compound  symmetry  theory  proportion of states on the magnetic ions at the poorer edge of the DMFT band gap, defined as 0 if the gap is absent or set by a broad band [%]
Ti2V2Co  I4/mmm  PBEsol+DMFT at 600 K with a fixed double counting  0.00